DFT results

CsRbAl2As2O7 (space group Imm2) / DFT (r2SCAN) / avg. distance from Rb to its 5 NNs: 3.000 Å